* RuRhPt in Pmmn: DFT (r2SCAN) mean Bader basin volume V_Bader of Ru 13.2 Å^3, mean Bader basin volume V_Bader of Rh 13.6 Å^3, mean Bader basin volume V_Bader of Pt 15.7 Å^3
* CaMn(HAsO4)2·2H2O in P-1: r2SCAN+U+rVV10 mean Bader basin volume V_Bader of Ca 12.1 Å^3, mean Bader basin volume V_Bader of Mn 10.2 Å^3, mean Bader basin volume V_Bader of H 1.8 Å^3, mean Bader basin volume V_Bader of As 7.7 Å^3, mean Bader basin volume V_Bader of O 16.6 Å^3
* TlAtO3 in R3m: DFT (r2SCAN) mean Bader basin volume V_Bader of Tl 27.0 Å^3, mean Bader basin volume V_Bader of At 15.4 Å^3, mean Bader basin volume V_Bader of O 15.0 Å^3
* K4P3 in Cmcm: r2SCAN+rVV10 mean Bader basin volume V_Bader of K 23.1 Å^3, mean Bader basin volume V_Bader of P 37.6 Å^3
* IrSrRbCl6 in P312: r2SCAN+rVV10 mean Bader basin volume V_Bader of Rb 28.6 Å^3, mean Bader basin volume V_Bader of Sr 19.1 Å^3, mean Bader basin volume V_Bader of Ir 15.0 Å^3, mean Bader basin volume V_Bader of Cl 33.1 Å^3
* AlGa2Te3 in C2/m: r2SCAN+rVV10 mean Bader basin volume V_Bader of Ga 21.3 Å^3, mean Bader basin volume V_Bader of Al 9.2 Å^3, mean Bader basin volume V_Bader of Te 44.4 Å^3
* CuPd4Ca2Sb3 in P-4m2: DFT (r2SCAN) mean Bader basin volume V_Bader of Ca 14.8 Å^3, mean Bader basin volume V_Bader of Pd 22.3 Å^3, mean Bader basin volume V_Bader of Cu 16.0 Å^3, mean Bader basin volume V_Bader of Sb 25.5 Å^3
* Y3Zn2Al in P4/mmm: DFT (r2SCAN) mean Bader basin volume V_Bader of Y 17.6 Å^3, mean Bader basin volume V_Bader of Zn 27.2 Å^3, mean Bader basin volume V_Bader of Al 30.2 Å^3